Calculated properties

formula & symmetry & method & computed band gap [eV] \\
\hline
tetragonal UCuBa2O6 & I4/m & r²SCAN+U & 1.3 \\
orthorhombic MnBe2O3 & Pca21 & r²SCAN+U+rVV10 & 3.0 \\